When Cs2FeTiS4 (space group Fddd) is calculated with r2SCAN+rVV10 shifted to the HSE06 gap, the calculated onset energy in excess of the band gap Eg is 0.18 eV, the photon energy at which the direct absorption coefficient reaches 10 μm⁻¹ is 2.28 eV, the direct contribution to the absorption coefficient at 589 nm is 0.00 per μm and the ideal solar cell efficiency for a 0.5 μm thick absorber with direct absorption only is 9.0 %.
When K2UO2S2 (space group C2/m) is calculated with r2SCAN shifted to the HSE06 gap, the calculated onset energy in excess of the band gap Eg is 0.06 eV, the photon energy at which the direct absorption coefficient reaches 10 μm⁻¹ is 2.81 eV, the direct contribution to the absorption coefficient at 589 nm is 0.00 per μm and the ideal solar cell efficiency for a 0.5 μm thick absorber with direct absorption only is 8.2 %.